Calculated properties

OFR2 gives the neutral Ti vacancy (site 1 of 3) in Al4ZnTi5 [P4/mmm] (40 atoms per supercell, pure elements as reference) (remark: doubtful: it includes the strain energy of another functional's geometry) an E_f of 1.88 eV. PBEsol predicts that ZnCuAuHf (110) [F-43m] (film thickness 4.5 Å) has a DOS within ~0.2 eV of EF of 0.604 states/eV per atom. optPBE-vdW gives Sn2Ta2ZrHf [Fmm2] a cell volume per atom of 21.4 Å³ per atom. mBEEF predicts that HgCu2O4 [I4_1/a] has a calculated largest spacing between adjacent energy levels near the Fermi level of 0.458 eV and a calculated HOMO-LUMO energy gap ΔEHL of 0.458 eV. HSE12 gives the (10-11) surface of hexagonal ZrO [P-62m] (7.8 Å film) a DOS within ~0.2 eV of EF of 0.159 states/eV per atom. PET-MAD-S 1.6 (machine-learned potential) predicts that the neutral Te vacancy (site 2 of 2) in Cd6SSe3Te2 [Cm] (24 atoms per supercell, pure elements as reference) has an E_f of 2.68 eV. r2SCAN gives a Ca atom occupying a Sr lattice site in AlGa2Pt4Sr [R-3m] (site fraction 1/4) an energy of substitution of 0.03 eV. PBEsol predicts that Al4N3P (11-20) [P3m1] (film thickness 6.5 Å) has a surface formation energy of 1.09 J m⁻². PET-OMat-S+D3(BJ) (machine-learned potential) gives a Bi atom occupying a Sb lattice site (site 1 of 2) in GeSbF5 [P1] (site fraction 1/4) an energy of substitution of -0.42 eV. HSE06 gives a film with its surfaces parallel to the (101) planes of ZnPtTi4 (t ≈ 9 Å, outermost Ti atoms replaced with Nb) a DOS within ~0.2 eV of EF of 0.624 states/eV per atom. r2SCAN gives a neutral B interstitial defect in Al3RhMg3Si2 [P31m] (cell size N_atoms = 54) a largest displacement magnitude among host-lattice atoms of 0.601 angstrom. r2SCAN predicts that InZnCa (10-10) [P-62m] (film thickness 12.6 Å) has a surface formation energy of 0.78 J m⁻². PBEsol gives the neutral Ag vacancy in AgBa2B2O6 [C2/m] (cell size N_atoms = 66) a DOS within ~0.4 eV of EF of 0.110 states/eV per atom. PBEsol predicts that the (100) surface of Hf2IrCo2 [P4/mbm] (9.9 Å film) has a spin polarization P close to the Fermi level of -28.44 % and a largest local spin magnetic moment μ_spin of 1.359 μ_B. PET-OMat-S (machine-learned potential) gives Bi2Zn2Ba [P-3m1] a bulk modulus of 32 GPa. HSE06 predicts that Hf3In4 [P4/mbm] has a DOS within ~0.4 eV of EF of 0.501 states/eV per atom. PBEsol gives a neutral C interstitial defect in ZnCu4Ca2Ge3 [P-4m2] (cell size N_atoms = 30) a DOS within ~0.4 eV of EF of 0.372 states/eV per atom. PBEsol predicts that a C atom occupying an O lattice site in ceria (CeO2) (3.85% C-doped) has a total magnetization of the cell of 2 μ_B. PET-OMat-S (machine-learned potential) predicts that Ni3Ge4 [C2/m] has a lowest zone-center optical phonon frequency (negative if imaginary) of 109.4 1/cm. PBEsol predicts that Ga3Al3S6Te2Se [Cm] has a cell volume per atom of 23.7 Å³ per atom. HSE06 gives ZnIrTaMg (110) [F-43m] (film thickness 8.9 Å) a calculated bandgap of 0.00 eV. PBEsol gives WTa3C2N2 [Pmm2] a cell volume per atom of 10.7 Å³ per atom. PET-OMat-S (machine-learned potential) gives Mn5MoV4 [P4/mmm] a bulk modulus of 221 GPa. Measurements on Ag (Fm-3m) find a work function of 4.26 eV (pure bulk). HSE06 gives the (311) facet of Ag (silver) [Fm-3m] (film thickness 9.8 Å) an E_vac − EF of 4.05 eV.